DFT results

an antipolar Pbca ZrO2 (210) slab in vacuum (8 cation layers) (indexed with a = 10.1 Å, b = 5.3 Å, c = 5.1 Å, coverage of 3 H2O per 74 Å² on each surface) was studied in r²SCAN on r²SCAN+rVV10 geometries (remark: the same calculation in r2SCAN+rVV10 missed its lab check), where its surface energy per unit area (mean of both faces, relative to the crystal and free H2O at 0 K) equals 0.47 J/m2 and its ΔE_ads per H2O vs. the bare slab (exothermic if negative) equals -1.791 eV.